Computed values

monoclinic AgC16Si15 (space group Cm) by r²SCAN → atomic volume 10.6 A^3/atom